DFT results

r2SCAN+U run on Ar2LaMoF6 (space group Fm-3m) finished: ΔHf = -2.85 eV/atom
r2SCAN+rVV10 run on Cs2Se2 (space group Immm) finished: ΔHf = -1.14 eV/atom
PBE run on KPb2F5 (space group I4/mcm) finished: ΔHf = -2.38 eV/atom
r2SCAN+rVV10 run on Hf3As2S4 (space group P-3m1) finished: ΔHf = -1.37 eV/atom